{"formula": "Sc2TaNbO8", "sg": "P-1", "xc": "SevenNet-0+D3(BJ) (machine-learned potential)", "remark": "doubtful: the cell and its end members may not have kept one structure", "energy of mixing from ScTaO4 and ScNbO4 in the P21/c structure [meV/atom]": -0.512}